DFT results

Formula & System & Functional & Remark & Result \\
\hline
the gas-phase reaction TeHBr → TeH + Br & - & a collision-limit estimate on ωB97M-V//PBE0-D3(BJ) & not checked against measurements; spin-orbit coupling is treated only roughly & log10 of an upper bound on the high-pressure rate constant in s⁻¹ at 200 °C -5.8; log10 of an upper bound on the high-pressure rate constant in s⁻¹ at 300 °C -2.1; log10 of an upper bound on the high-pressure rate constant in s⁻¹ at 400 °C 0.4 \\
gas-phase reaction [Li(OtBu)]2 → 2 Li(OtBu) & - & a collision-limit estimate on ωB97M-V//PBE0-D3(BJ) & not checked against measurements & log10 of an upper bound on the high-pressure rate constant in s⁻¹ at 200 °C -8.9; log10 of an upper bound on the high-pressure rate constant in s⁻¹ at 300 °C -4.3; log10 of an upper bound on the high-pressure rate constant in s⁻¹ at 400 °C -1.0 \\
the gas-phase reaction TaEtF4 → TaEtF3 + F & - & a collision-limit estimate on CCSD(T)//PBE0-D3(BJ) & not checked against measurements & log10 of an upper bound on the high-pressure rate constant in s⁻¹ at 200 °C -48.4; log10 of an upper bound on the high-pressure rate constant in s⁻¹ at 300 °C -36.9; log10 of an upper bound on the high-pressure rate constant in s⁻¹ at 400 °C -28.8 \\
the gas-phase reaction Sc(allyl)3 → Sc(allyl)2 + allyl & - & a collision-limit estimate on r²SCAN-D4//PBE0-D3(BJ) & not checked against measurements & log10 of an upper bound on the high-pressure rate constant in s⁻¹ at 200 °C -10.9; log10 of an upper bound on the high-pressure rate constant in s⁻¹ at 300 °C -5.7; log10 of an upper bound on the high-pressure rate constant in s⁻¹ at 400 °C -2.0 \\
gas-phase reaction InBr3(NHMe2) → InBr3 + HNMe2 & - & a collision-limit estimate on r²SCAN-D4//PBE0-D3(BJ) & not checked against measurements & log10 of an upper bound on the high-pressure rate constant in s⁻¹ at 200 °C 3.6; log10 of an upper bound on the high-pressure rate constant in s⁻¹ at 300 °C 6.2; log10 of an upper bound on the high-pressure rate constant in s⁻¹ at 400 °C 8.0 \\
gas-phase reaction Mo(NtBu)2(NMe2)2 → Mo(NtBu)2(NMe2) + NMe2 & - & a collision-limit estimate on r²SCAN-D4//PBE0-D3(BJ) & not checked against measurements & log10 of an upper bound on the high-pressure rate constant in s⁻¹ at 200 °C -12.5; log10 of an upper bound on the high-pressure rate constant in s⁻¹ at 300 °C -6.8; log10 of an upper bound on the high-pressure rate constant in s⁻¹ at 400 °C -2.7 \\
gas-phase reaction Zr(NHMe)(OMe)3 → Zr(OMe)3 + NHMe & - & a collision-limit estimate on ωB97M-V//PBE0-D3(BJ) & not checked against measurements & log10 of an upper bound on the high-pressure rate constant in s⁻¹ at 200 °C -22.0; log10 of an upper bound on the high-pressure rate constant in s⁻¹ at 300 °C -14.7; log10 of an upper bound on the high-pressure rate constant in s⁻¹ at 400 °C -9.6 \\
gas-phase reaction SeH(tBu) → SeH + tBu & - & a collision-limit estimate on ωB97M-V//PBE0-D3(BJ) & not checked against measurements & log10 of an upper bound on the high-pressure rate constant in s⁻¹ at 200 °C -8.6; log10 of an upper bound on the high-pressure rate constant in s⁻¹ at 300 °C -3.9; log10 of an upper bound on the high-pressure rate constant in s⁻¹ at 400 °C -0.6 \\
gas-phase reaction AlMeCl2(OH2) → AlMeCl2 + H2O & - & a collision-limit estimate on PBE0-D3(BJ) & not checked against measurements & log10 of an upper bound on the high-pressure rate constant in s⁻¹ at 200 °C 6.4; log10 of an upper bound on the high-pressure rate constant in s⁻¹ at 300 °C 8.2; log10 of an upper bound on the high-pressure rate constant in s⁻¹ at 400 °C 9.5 \\
gas-phase reaction ZrCl(OiPr)3 → Zr(OiPr)3 + Cl & - & a collision-limit estimate on ωB97M-V//PBE0-D3(BJ) & not checked against measurements & log10 of an upper bound on the high-pressure rate constant in s⁻¹ at 200 °C -38.3; log10 of an upper bound on the high-pressure rate constant in s⁻¹ at 300 °C -28.4; log10 of an upper bound on the high-pressure rate constant in s⁻¹ at 400 °C -21.5 \\
the gas-phase reaction MgCp(OH) → MgCp + OH & - & a collision-limit estimate on CCSD(T)//PBE0-D3(BJ) & not checked against measurements & log10 of an upper bound on the high-pressure rate constant in s⁻¹ at 200 °C -33.9; log10 of an upper bound on the high-pressure rate constant in s⁻¹ at 300 °C -25.2; log10 of an upper bound on the high-pressure rate constant in s⁻¹ at 400 °C -19.0 \\
gas-phase reaction BiEt3 → BiEt2 + Et & - & a collision-limit estimate on PBE0-D3(BJ) & not checked against measurements & log10 of an upper bound on the high-pressure rate constant in s⁻¹ at 200 °C -1.2; log10 of an upper bound on the high-pressure rate constant in s⁻¹ at 300 °C 2.5; log10 of an upper bound on the high-pressure rate constant in s⁻¹ at 400 °C 5.1 \\
gas-phase reaction Cu(hfac)2(NH3) → Cu(hfac)2 + NH3 & hfac: hexafluoroacetylacetonato & a collision-limit estimate on ωB97M-V//PBE0-D3(BJ) & not checked against measurements & log10 of an upper bound on the high-pressure rate constant in s⁻¹ at 200 °C 9.5; log10 of an upper bound on the high-pressure rate constant in s⁻¹ at 300 °C 10.7; log10 of an upper bound on the high-pressure rate constant in s⁻¹ at 400 °C 11.5 \\
the gas-phase reaction Ti(SiH3)4 → Ti(SiH3)3 + SiH3 & - & a collision-limit estimate on PBE0-D3(BJ) & not checked against measurements; a species has a lower, rearranged form & log10 of an upper bound on the high-pressure rate constant in s⁻¹ at 200 °C 0.8; log10 of an upper bound on the high-pressure rate constant in s⁻¹ at 300 °C 3.9; log10 of an upper bound on the high-pressure rate constant in s⁻¹ at 400 °C 6.1 \\
gas-phase reaction InH2(NMe2) → InH(NMe2) + H & - & a collision-limit estimate on ωB97M-V//PBE0-D3(BJ) & not checked against measurements & log10 of an upper bound on the high-pressure rate constant in s⁻¹ at 200 °C -16.8; log10 of an upper bound on the high-pressure rate constant in s⁻¹ at 300 °C -10.9; log10 of an upper bound on the high-pressure rate constant in s⁻¹ at 400 °C -6.8 \\
gas-phase reaction InF3(NH2Me) → InF3 + MeNH2 & - & a collision-limit estimate on ωB97M-V//PBE0-D3(BJ) & not checked against measurements & log10 of an upper bound on the high-pressure rate constant in s⁻¹ at 200 °C 0.7; log10 of an upper bound on the high-pressure rate constant in s⁻¹ at 300 °C 3.6; log10 of an upper bound on the high-pressure rate constant in s⁻¹ at 400 °C 5.7 \\
the gas-phase reaction [ZnCl(SMe)]2 → 2 ZnCl(SMe) & - & a collision-limit estimate on r²SCAN-D4//PBE0-D3(BJ) & not checked against measurements & log10 of an upper bound on the high-pressure rate constant in s⁻¹ at 200 °C 4.1; log10 of an upper bound on the high-pressure rate constant in s⁻¹ at 300 °C 6.8; log10 of an upper bound on the high-pressure rate constant in s⁻¹ at 400 °C 8.6 \\
gas-phase reaction Ti(iBu)Cl3 → TiCl3 + iBu & - & a collision-limit estimate on r²SCAN-D4//PBE0-D3(BJ) & not checked against measurements & log10 of an upper bound on the high-pressure rate constant in s⁻¹ at 200 °C -3.8; log10 of an upper bound on the high-pressure rate constant in s⁻¹ at 300 °C 0.3; log10 of an upper bound on the high-pressure rate constant in s⁻¹ at 400 °C 3.2 \\
the gas-phase reaction PtF5 → PtF4 + F & - & a collision-limit estimate on ωB97M(2)//PBE0-D3(BJ) & not checked against measurements; spin-orbit coupling is treated only roughly & log10 of an upper bound on the high-pressure rate constant in s⁻¹ at 200 °C 2.0; log10 of an upper bound on the high-pressure rate constant in s⁻¹ at 300 °C 4.5; log10 of an upper bound on the high-pressure rate constant in s⁻¹ at 400 °C 6.3 \\
the gas-phase reaction NbCl5(AsH3) → NbCl5 + AsH3 & - & a collision-limit estimate on ωB97M(2)//PBE0-D3(BJ) & not checked against measurements & log10 of an upper bound on the high-pressure rate constant in s⁻¹ at 200 °C 12.4 \\
gas-phase reaction SiCl2(OH)2 → SiCl2(OH) + OH & - & a collision-limit estimate on ωB97M-V//PBE0-D3(BJ) & not checked against measurements & log10 of an upper bound on the high-pressure rate constant in s⁻¹ at 200 °C -42.2; log10 of an upper bound on the high-pressure rate constant in s⁻¹ at 300 °C -31.6; log10 of an upper bound on the high-pressure rate constant in s⁻¹ at 400 °C -24.1 \\
gas-phase reaction Ti(iPr)Cl3 → TiCl3 + iPr & - & a collision-limit estimate on CCSD(T)//PBE0-D3(BJ) & not checked against measurements & log10 of an upper bound on the high-pressure rate constant in s⁻¹ at 200 °C -4.4; log10 of an upper bound on the high-pressure rate constant in s⁻¹ at 300 °C -0.3; log10 of an upper bound on the high-pressure rate constant in s⁻¹ at 400 °C 2.6 \\
gas-phase reaction HfMe(OMe)3 → Hf(OMe)3 + Me & - & a collision-limit estimate on r²SCAN-D4//PBE0-D3(BJ) & not checked against measurements & log10 of an upper bound on the high-pressure rate constant in s⁻¹ at 200 °C -13.1; log10 of an upper bound on the high-pressure rate constant in s⁻¹ at 300 °C -7.4; log10 of an upper bound on the high-pressure rate constant in s⁻¹ at 400 °C -3.3 \\
gas-phase reaction [Ba(OMe)2]2 → 2 Ba(OMe)2 & - & a collision-limit estimate on CCSD(T)//PBE0-D3(BJ) & not checked against measurements & log10 of an upper bound on the high-pressure rate constant in s⁻¹ at 200 °C -2.7; log10 of an upper bound on the high-pressure rate constant in s⁻¹ at 300 °C 1.4; log10 of an upper bound on the high-pressure rate constant in s⁻¹ at 400 °C 4.2 \\